Simulation summary

HSE06 predicts that C$_{18}$H$_{6}$Mn$_{3}$O$_{12}$ (P2$_{1}$/c) has a calculated direct gap E$_{g}$^dir of 3.11 eV.
HSE06 predicts that Cm$_{2}$Zr$_{2}$O$_{7}$ (Fd$\bar{3}$m) has a calculated direct gap E$_{g}$^dir of 4.23 eV and a calculated E$_{g}$ (with SOC) of 3.68 eV.
HSE06 gives Zr$_{2}$AgTeO$_{8}$ (C2/m) a calculated direct gap E$_{g}$^dir of 2.25 eV and a calculated E$_{g}$ (with SOC) of 2.09 eV.
HSE06 predicts that Be$_{3}$P$_{2}$ (P4$_{2}$/nmc) has a calculated direct gap E$_{g}$^dir of 1.41 eV and a calculated E$_{g}$ (with SOC) of 1.39 eV.
HSE06 predicts that Pb$_{2}$RaO$_{2}$Te (P2$_{1}$/m) has a calculated direct gap E$_{g}$^dir of 2.36 eV, a calculated E$_{g}$ (with SOC) of 1.96 eV and a calculated smallest direct gap including spin–orbit coupling (SOC) of 2.17 eV.
HSE06 gives Y$_{13}$La$_{3}$O$_{24}$ (P1) a calculated direct gap E$_{g}$^dir of 5.42 eV and a calculated E$_{g}$ (with SOC) of 5.31 eV.
HSE06 predicts that Ruddlesden-Popper Mn$_{2}$Sr$_{3}$O$_{7}$ has a calculated direct gap E$_{g}$^dir of 2.18 eV.
HSE06 gives SrAgZnF6 (C2/c) a calculated direct gap E$_{g}$^dir of 2.96 eV.
HSE06 gives SnHfCrO$_{6}$ (P$\bar{3}$1c) a calculated direct gap E$_{g}$^dir of 2.17 eV and a calculated E$_{g}$ (with SOC) of 2.00 eV.
HSE06 gives C$_{12}$H$_{16}$N$_{2}$NiO$_{8}$ (P$\bar{1}$) a calculated direct gap E$_{g}$^dir of 4.10 eV.
HSE06 gives CaNiS$_{2}$O$_{8}$ (C2/m) a calculated direct gap E$_{g}$^dir of 5.66 eV.
HSE06 predicts that Mo$_{3}$TlRb$_{2}$F$_{12}$ (C2/m) has a calculated direct gap E$_{g}$^dir of 3.57 eV.
HSE06 gives Na2LiY3Se6 (C2/m) a calculated direct gap E$_{g}$^dir of 3.11 eV, a calculated E$_{g}$ (with SOC) of 2.47 eV and a calculated smallest direct gap including spin–orbit coupling (SOC) of 3.07 eV.
r2SCAN gives calcium sulfite hemihydrate (Ca$_{2}$(SO$_{3}$)$_{2}$·H$_{2}$O) a calculated direct gap E$_{g}$^dir of 5.80 eV.
HSE06 gives FePO$_{4}$ (P2$_{1}$/c) a calculated direct gap E$_{g}$^dir of 4.42 eV.
Measurements on SrGe2O3S2 (monoclinic) find a band gap of 3.73 eV. HSE06 predicts that SrGe$_{2}$O$_{3}$S$_{2}$ (P2$_{1}$/c) has a calculated direct gap E$_{g}$^dir of 3.87 eV and a calculated E$_{g}$ (with SOC) of 3.84 eV.